DFT results

The reaction Si-H + HCl → Si-Cl + H2 of one molecule with one Si-H bond in amorphous SiCN:H with a hydrogen content of 21 at.% (simulation cell Si46N32C26H28) (at one 1.5 Å bond picked as typical, with the attacked Si bonded to H at 1.50, C at 1.78, C at 1.82 and C at 1.97 Å, and the leaving H to 1 Si, in the product) was studied in r2SCAN+rVV10 (remark: the glass is a bond-switching model), where its net charge on the attacked Si by Bader partitioning equals 2.81 e and its AIM charge on the chlorine atom from the reactant molecule equals -0.78 e.
Within r2SCAN+rVV10, the reaction Si-CH3 + HBr → Si-Br + CH4 of one molecule with one Si-CH3 bond in organosilica glass (SiCOH) with equimolar CH3 and Si (model composition Si22C22O33H66) (reacting bond Si–C, d = 1.85 Å, one site picked for a low TS, attacked Si: 2 O, 2 C neighbours, leaving C: 3 H, 1 Si neighbours at 111°, 111°, 113° to the bond, molecule not yet present) (remark: the glass is a bond-switching model) is found to have a net charge on the attacked Si by Bader partitioning of 3.04 e and a leaving C Bader charge of -0.73 e.
Within r2SCAN+rVV10, the reaction Si-CH3 + H2S → Si-SH + CH4 of one molecule with one Si-CH3 bond in hydrogenated amorphous silicon carbide (SiC:H) with 42% H (modelled as Si40C44H60) (at one 1.87 Å bond picked for a low transition state, with the attacked Si bonded to 1 H and 3 C, and the leaving C to 3 H and 1 Si at angles of 107°, 112° and 114° to the bond, at the transition state) (remark: the glass is a bond-switching model) is found to have a net charge on the attacked Si by Bader partitioning of 2.58 e, a leaving C Bader charge of -0.22 e, an AIM charge on the sulfur atom from the reactant molecule of -0.54 e and a net atomic charge of the transferred H from Bader analysis of 0.02 e.
Within r2SCAN+rVV10, the reaction Si-H + CH3OH → Si-OCH3 + H2 of one molecule with one Si-H bond in amorphous Si:H at 10 at.% H concentration (cell composition H12Si108) (at one 1.5 Å bond picked as typical, with the attacked Si bonded to H at 1.50, Si at 2.38, Si at 2.39 and Si at 2.41 Å, and the leaving H to 1 Si, in the product) (remark: a learned potential made the glass) is found to have a net charge on the attacked Si by Bader partitioning of 0.76 e and an AIM charge on the oxygen atom from the reactant molecule of -1.39 e.
The reaction Si-O + CH3OH → Si-OCH3 + H-O of one molecule with one Si-O bond in amorphous organosilica (SiCOH) with a quarter of its siloxane linkages replaced by Si-CH2-Si (represented by Si32C16O48H32) (at one 1.64 Å bond picked for a low product, with the attacked Si bonded to 3 O and 1 C, and the leaving O to 2 Si at an angle of 135° to the bond, before the molecule comes) was studied in r2SCAN+rVV10 (remark: the glass is a bond-switching model), where its net charge on the attacked Si by Bader partitioning equals 3.15 e and its leaving O Bader charge equals -1.64 e.
The reaction Si-CH3 + HBr → Si-Br + CH4 of one molecule with one Si-CH3 bond in OSG (SiCOH) with one methyl group per three Si atoms (modeled as Si30C10O55H30) (before the molecule arrives at one representative 1.83 Å Si–C bond, attacked Si coordinated by 3 O and 1 C, leaving C by 3 H and 1 Si at 109°, 111° and 112° to that bond) was studied in r2SCAN+rVV10 (remark: the glass is a bond-switching model), where its net charge on the attacked Si by Bader partitioning equals 3.16 e and its leaving C Bader charge equals -0.74 e.
Within r2SCAN+rVV10, the reaction Si-O + NH3 → Si-NH2 + H-O of one molecule with one Si-O bond in TiSi2O6 (amorphous) (at one 1.61 Å bond picked for a low product, with the attacked Si bonded to 4 O, and the leaving O to 1 Si and 1 Ti at an angle of 159° to the bond, at the transition state) (remark: a learned potential made the glass; other bonds change too; the highest of 3 saddles) is found to have a net charge on the attacked Si by Bader partitioning of 3.22 e, a leaving O Bader charge of -1.24 e, an AIM charge on the nitrogen atom from the reactant molecule of -1.60 e and a net atomic charge of the transferred H from Bader analysis of 0.63 e.
The reaction Si-C + HBr → Si-Br + H-C of one molecule with one Si-C bond in amorphous SiOCN containing 11 atomic percent hydrogen (modeled as Si40O40N18C10H14) (at one 1.98 Å bond picked for a low transition state and for a low product, with the attacked Si bonded to 2 O, 1 N and 1 C, and the leaving C to 2 H and 2 Si at angles of 97°, 109° and 140° to the bond, in the product) was studied in r2SCAN+rVV10 (remark: the glass is a bond-switching model), where its net charge on the attacked Si by Bader partitioning equals 3.10 e, its leaving C Bader charge equals -0.79 e, its AIM charge on the bromine atom from the reactant molecule equals -0.69 e and its net atomic charge of the transferred H from Bader analysis equals 0.05 e.
The reaction Si-Si + HBr → Si-Br + H-Si of one molecule with one Si-Si bond in x = 1.75 composition of a-SiOₓ modeled by Si40O70 (at one 2.37 Å bond picked for a low transition state, with the attacked Si bonded to 3 O and 1 Si, and the leaving Si to 3 O and 1 Si at angles of 107°, 110° and 112° to the bond, in the product) was studied in r2SCAN+rVV10 (remark: the glass is a bond-switching model), where its net charge on the attacked Si by Bader partitioning equals 3.14 e, its leaving Si Bader charge equals 3.13 e, its AIM charge on the bromine atom from the reactant molecule equals -0.69 e and its net atomic charge of the transferred H from Bader analysis equals -0.68 e.
Within r2SCAN+rVV10, the reaction Si-H + H2 → Si-H + H2 of one molecule with one Si-H bond in hydrogenated silicon-rich silicon nitride (SRN, a-SiN:H, H atomic fraction 13%) represented by Si52N56H16 (at one 1.48 Å bond picked as typical, with the attacked Si bonded to 1 H and 3 N, and the leaving H to 1 Si, before the molecule comes) (remark: the glass is a bond-switching model) is found to have a net charge on the attacked Si by Bader partitioning of 2.99 e and a leaving H Bader charge of -0.67 e.
Within r2SCAN+rVV10, the reaction Si-O + HCl → Si-Cl + H-O of one molecule with one Si-O bond in Si4O5N2 (amorphous) (d(Si–O) = 1.64 Å at a single typical bond before the molecule adsorbs, attacked Si: 3 O, 1 N, leaving O: 2 Si, 117° to the bond) (remark: a learned potential made the glass) is found to have a net charge on the attacked Si by Bader partitioning of 3.22 e and a leaving O Bader charge of -1.64 e.
Within r2SCAN+rVV10, the reaction Si-O + HF → Si-F + H-O of one molecule with one Si-O bond in Na2Si2O5 (amorphous) (at one 1.57 Å bond picked for a low transition state, with the attacked Si bonded to 4 O, and the leaving O to 1 Si and 3 Na at angles of 94°, 99° and 127° to the bond, in the product) (remark: a learned potential made the glass; other bonds change too; the attacked bond doesn't fully break) is found to have a net charge on the attacked Si by Bader partitioning of 3.26 e, a leaving O Bader charge of -1.50 e, an AIM charge on the fluorine atom from the reactant molecule of -0.89 e and a net atomic charge of the transferred H from Bader analysis of 0.65 e.
Within r2SCAN+rVV10, the reaction Si-O + HBr → Si-Br + H-O of one molecule with one Si-O bond in La2Si2O7 (amorphous) (encounter complex before reaction at one typical 1.66 Å bond, first shell of attacked Si: 4 O, of departing O: 2 Si, angle at O 118°) (remark: a learned potential made the glass; other bonds change too) is found to have a net charge on the attacked Si by Bader partitioning of 3.22 e, a leaving O Bader charge of -1.65 e, an AIM charge on the bromine atom from the reactant molecule of -0.13 e and a net atomic charge of the transferred H from Bader analysis of 0.16 e.
Within r2SCAN+rVV10, the reaction Si-O + HBr → Si-Br + H-O of one molecule with one Si-O bond in fluorosilicate glass (SiOF) with 7 atomic percent fluorine (model composition Si36F8O68) (at one 1.62 Å bond picked for a low transition state, with the attacked Si bonded to 1 F and 3 O, and the leaving O to 2 Si at an angle of 133° to the bond, in the product) (remark: the glass is a bond-switching model) is found to have a net charge on the attacked Si by Bader partitioning of 3.16 e, a leaving O Bader charge of -1.46 e, an AIM charge on the bromine atom from the reactant molecule of -0.68 e and a net atomic charge of the transferred H from Bader analysis of 0.67 e.
Within r2SCAN+rVV10, the reaction Si-O + H2S → Si-SH + H-O of one molecule with one Si-O bond in porous OSG (SiCOH) network of composition Si27C18O45H54 with three Si atoms for every two methyl groups (transition state for one representative 1.62 Å bond, attacked Si coordinated to 3 O and 1 C, leaving O coordinated to 2 Si at 141° to that bond) (remark: the glass is a bond-switching model) is found to have a net charge on the attacked Si by Bader partitioning of 3.00 e, a leaving O Bader charge of -1.54 e, an AIM charge on the sulfur atom from the reactant molecule of -0.54 e and a net atomic charge of the transferred H from Bader analysis of 0.63 e.
Within r2SCAN+rVV10, the reaction Si-O + CH3OH → Si-OCH3 + H-O of one molecule with one Si-O bond in Zn2SiO4 (amorphous) (transition state (‡), representative 1.66 Å Si–O bond, Si with 4 O, departing O with 2 Si and 1 Zn at 120° and 121° to the bond) (remark: a learned potential made the glass; other bonds change too; a higher saddle may lie on the way) is found to have a net charge on the attacked Si by Bader partitioning of 3.21 e, a leaving O Bader charge of -1.51 e, an AIM charge on the oxygen atom from the reactant molecule of -1.36 e and a net atomic charge of the transferred H from Bader analysis of 0.68 e.
The reaction Si-O + NH3 → Si-NH2 + H-O of one molecule with one Si-O bond in densified SiO2 glass (in the product state after cleavage of one typical Si–O bond (length 1.61 Å, Si–O–Si angle 148°, Si center bound to 4 O, departing O to 2 Si)) was studied in r2SCAN+rVV10 (remark: the glass is a bond-switching model; other bonds change too), where its net charge on the attacked Si by Bader partitioning equals 3.24 e, its leaving O Bader charge equals -1.44 e, its AIM charge on the nitrogen atom from the reactant molecule equals -1.66 e and its net atomic charge of the transferred H from Bader analysis equals 0.63 e.
Within r2SCAN+rVV10, the reaction Si-O + H2 → Si-H + H-O of one molecule with one Si-O bond in x = 1.5 composition of a-SiOₓ modeled by Si44O66 (at one 1.62 Å bond picked as typical, with the attacked Si bonded to 3 O and 1 Si, and the leaving O to 2 Si at an angle of 148° to the bond, before the molecule comes) (remark: the glass is a bond-switching model) is found to have a net charge on the attacked Si by Bader partitioning of 2.52 e and a leaving O Bader charge of -1.63 e.
The reaction Si-O + HCl → Si-Cl + H-O of one molecule with one Si-O bond in MgSiO3 (amorphous) (at one 1.63 Å bond picked for a low transition state, with the attacked Si bonded to 4 O, and the leaving O to 1 Si and 2 Mg at angles of 113° and 127° to the bond, before the molecule comes) was studied in r2SCAN+rVV10 (remark: a learned potential made the glass), where its net charge on the attacked Si by Bader partitioning equals 3.22 e and its leaving O Bader charge equals -1.63 e.
Within r2SCAN+rVV10, the reaction Si-O + CH3OH → Si-OCH3 + H-O of one molecule with one Si-O bond in HfSiO4 (amorphous) (one 1.6 Å Si–O bond chosen for a low transition state, attacked Si bonded to 4 O, leaving O bonded to 1 Si and 1 Hf at 151° to the bond, with the molecule alongside before reaction) (remark: a learned potential made the glass; other bonds change too) is found to have a net charge on the attacked Si by Bader partitioning of 3.22 e, a leaving O Bader charge of -1.48 e, an AIM charge on the oxygen atom from the reactant molecule of -1.24 e and a net atomic charge of the transferred H from Bader analysis of 0.66 e.